PbTiO3 (space group P21/m), (001) surface, ending in O over O and Pb, from the bulk band edges; HSE06; CBM depth below vacuum: 1.76 eV